[BEEF-vdW on rescaled rev-vdW-DF2 geometries] O-substituted C54-TiSi2(131) (one Ti site, 4.6 Å below the Si/Ti-terminated surface), axis convention a < b < c, O relaxes away from the substitutional site (remark: the same calculation in rev-vdW-DF2 missed its lab check on pure metals): substitution energy (O taken from gaseous H2O minus H2, Ti returned to solid Ti) = 3.62 eV
[DD-r2SCAN] HfZrO4 (HZO) (space group Pc), Mn_Hf, N↑ − N↓ equivalent to 3 μB at q = 0 and 4 μB at q = -1 (remark: such values missed their lab check): emission width at 0 K (electron capture at charge 0) = 0.66 eV
[self-consistent HSE06 on r2SCAN+rVV10 geometries] wurtzite ZnO(0001) capacitor with short-circuited Pt(111) electrodes, monodomain ferroelectric 8 cation layers thick, fcc Pt constrained to its in-plane lattice, abrupt interfaces (remark: the same calculation in HSE06 missed its lab check; carriers spilled into the film in r2SCAN+rVV10, so barriers and fields reflect a pinned band edge, not the interface; a hybrid is unreliable in the metal): electron barrier (interface that the polarization points away from) = 0.47 eV, electron barrier (interface that the polarization points toward) = 1.22 eV, hole barrier (interface that the polarization points away from) = 2.08 eV, hole barrier (interface that the polarization points toward) = 1.33 eV
[ωB97M-V//ωB97X-D3(BJ)] gas-phase dissociation Co(acac)2⁻ → Co(acac) + acac⁻, acac: acetylacetonato (remark: not checked against measurements; the double hybrid and the other functionals disagree; a ground state's spin is unsure): dissociation energy at 0 K = 1.90 eV